DFT results

free pair of neutral germanium and yttrium atoms, lowest state found, positive when the dipole vector (− to +) points toward Y; scalar-relativistic r²SCAN; dipole moment (0.3 Å apart): 0.93 D; dipole moment (0.35 Å apart): -0.60 D; dipole moment (0.4 Å apart): 1.93 D; dipole moment (0.45 Å apart): 3.00 D; dipole moment (0.5 Å apart): 2.53 D; dipole moment (0.6 Å apart): 3.67 D
interstitial O at the asymmetric 64° grain boundary (8 -9 1 12)/(3 2 -5 -18) in hcp Ru, site ranked 30 of 159 from the most stable by a learned potential, 0.8 solute atoms per nm²; PBEsol + Landauer transport (remark: the same calculation in r2SCAN missed its lab check on pure metals' clean boundaries); specific resistance added to the clean boundary's: 0.026 fΩ m²; specific resistance: 0.718 fΩ m²; mean electron reflection probability (incident from the (8 -9 1 12) grain): 54.3 %; mean electron reflection probability (incident from the (3 2 -5 -18) grain): 56.1 %; Landauer conductance per area: 0.7693 ×10¹⁵ S/m²
bare Rh(111) surface, N atom (in NH2; bonded to 2 H, and to 2 Rh of the surface; one of 2 alike) of the adsorbed product of the step N2H4 → NH2* + NH2* (N2H4 dissociates at its N-N bond), adsorbed at an areal density of 1.01/nm²; r²SCAN+rVV10 (remark: the product may have lower forms); bond length N-H: 1.02 Å; bond length N-Rh (to the surface): 2.06 Å; height above the adsorbate-free surface's top heavy atom: 1.7 Å
supported Rh2 cluster on SiO2(101) in the α-cristobalite phase, terminated with 4.9 Si-H groups/nm², energetically lowest form found, including reactive binding to the surface; rev-vdW-DF2 (remark: the same calculation in r2SCAN+rVV10 missed its lab check; it reacts with the surface, and a lower structure may well be missing); binding energy per atom against isolated adatoms (positive if bound): 0.96 eV; energy per atom relative to the bulk metal: 2.37 eV; binding energy per atom against free atoms (positive if bound): 3.74 eV
otherwise Cl-passivated Ge(001)-2×1 surface, reaction SiH3CH3(g) → SiH2CH3* + H* (dissociative adsorption) at the two atoms of one dimer (bare Ge and bare Ge), surface cell area 2.56 nm²; r²SCAN+rVV10; zero-point correction to the activation barrier (from the adsorbed state): -0.06 eV; zero-point correction to the transition-state energy (relative to the separated reactants): -0.01 eV; zero-point correction to the adsorption energy before reaction: 0.04 eV; zero-point correction to the reaction energy (from the separated reactants to the product): 0.05 eV
tantalum carbide (TaC) [Fm-3m, no. 225], vacancy-mediated migration of Si, substitutional on the C site, paired with V_C; optB86b-vdW on r²SCAN geometries (remark: not checked against measurements); solute-vacancy binding energy (positive if they attract): 0.16 eV
2H-MoSe2 [P63/mmc], P on Mo's site; r²SCAN+rVV10 with HSE06 band edges (remark: a further charge may be stable; this method missed its lab check); highest stable charge: 0.00 e; lowest stable charge: -1 e
monoclinic HfO2 [P21/c], Si on Hf's site next to a vacancy of O, charge +2, on the O site with 3 Hf at 2.04 to 2.14 Å and the O site with 4 Hf at 2.14 to 2.25 Å, atom: O with 1 Si at 1.70 Å and 2 Hf at 2.14 to 2.66 Å, part of the defect; r²SCAN ΔSCF (remark: such values missed their lab check); core-level O 1s binding-energy shift (relative to the mean over O's sites in the perfect crystal): 1.23 eV; initial-state part of the O 1s shift (relative to the mean over O's sites in the perfect crystal): 1.09 eV; final-state (screening) part of the O 1s shift (relative to the mean over O's sites in the perfect crystal): 0.14 eV
ZnInGaO4 [R3m], Hf on Ga's site, ordered model, charge +1, no free-carrier scattering, 1e20 defects/cm³; PBEsol (partly with r²SCAN force constants) + T-matrix and Boltzmann transport (remark: the same calculation in r2SCAN missed its lab check on dopants that give free carriers; the defect's scattering is probably a little low; the real, disordered material conducts heat much less well); lattice thermal conductivity at 300 K (perpendicular to c): 21.4 W/(m K); lattice thermal conductivity at 300 K (along c): 16.6 W/(m K)
Hf(NEtMe)4 adsorbed on bare Si(100), with buckled dimers (p(2×2)), coverage 0.42 × 10¹⁴ cm⁻², molecular state; r²SCAN+rVV10; net Bader charge on the adsorbate: -0.26 e; vacuum level shift on adsorption: -1.00 eV
freestanding Hf0.5Zr0.5O2 membrane with (110) faces and 8 cation layers, derived from the tetragonal P42/nmc polymorph, indexed with a = 3.6 Å, b = 3.6 Å, c = 5.2 Å, alternating Hf/Zr layers, coverage of 2 H2O per 26 Å² surface cell on each side; r²SCAN+rVV10 (remark: not checked against measurements; it may have no barrier to the lower form; only metastable); change from the bulk in the spacing between cation layers 1 and 2 (counted from the surface, mean of both faces): 0.0 %; change from the bulk in the spacing between cation layers 2 and 3 (counted from the surface, mean of both faces): -0.2 %; change from the bulk in the spacing between cation layers 3 and 4 (counted from the surface, mean of both faces): 0.1 %; change from the bulk in the spacing between cation layers 4 and 5 (counted from the surface, mean of both faces): 0.0 %
SiO2/Si(001) (model 4), O atom (bonded to 2 Si at 1.62 to 1.66 Å with an angle of 132°; 3.5 Å from the defect's centre; 1.2 Å into the amorphous SiO2 from the interface) at a Si dangling bond (backed by three Si, a model of the Pb1 centre) (charge -1; 0.5 Å into the Si from the interface) in a stack; HSE06 ΔSCF (remark: atoms' shifts narrowly missed their lab check; one small model of the interface); core-level O 1s binding-energy shift (relative to the mean line inside the amorphous SiO2 without the defect): -1.34 eV
reaction Ti(CH3CH(CH3)O)4(NH2)* → Ti(CH3CH(CH3)OH)(CH3CH(CH3)O)3(NH)* on N/Ti-terminated TiN(100); rev-vdW-DF2; N-H distance in the transition state (breaking bond): 1.38 Å; O-H distance in the transition state (forming bond): 1.17 Å; magnitude of the transition state's imaginary frequency (rigid slab): 956 cm-1; net Bader charge on the adsorbate in the transition state: -1.15 e; zero-point correction to the forward barrier: -0.14 eV
(0001) surface of β-Si3N4 covered by 6.0 NH2 and 6.0 NH per nm², reaction N-H* + CoCp2 → N-Co(C5H5)* + CpH (first ligand exchange), surface cell area 1.50 nm²; r²SCAN+rVV10 (remark: its electronic state is in doubt); zero-point correction to the reaction energy (from the separated reactants to the separated products): -0.06 eV
a-InGaZnO (In:Ga:Zn = 5:1:3), Ga atom (neighbours O at 1.93, 1.93, 1.99 and 2.03 Å; H at 1.66 Å; nearest metal Zn at 3.12 Å; 1.66 Å from the defect) at an O vacancy holding two H (charge 0; as two H on metals; the missing O was bonded to 3 In and 1 Ga; nearest metals Ga at 1.9 Å, In at 2.3 Å, In at 2.3 Å, In at 2.4 Å and In at 3.5 Å); HSE06 on r²SCAN geometries (remark: such values missed their lab check; a learned potential made the glass); quadrupole coupling C_Q of ⁷¹Ga: -17.2 MHz; field-gradient asymmetry η: 0.65
Ti-substituted wurtzite Al0.75Sc0.25N (cation-site fraction 12.5%) with compensating cation vacancies (cation-site fraction 4.17%), 0 GPa, one Al28Sc12Ti6N48 quasirandom supercell, lowest of the unconstrained ferroelectric switching paths found, 48 formula units; HSE06 on r²SCAN+rVV10 geometries (remark: the saddle is unconfirmed); calculated band gap (at the transition state): 2.44 eV